tetragonal EuRu4B4 (P4_2/n) by GGA-PBE => cell volume per atom 12.6 Å^3/atom
tetragonal BaGe2P2 (I4_1/amd) by HSE06 hybrid DFT => calculated bandgap 0.78 eV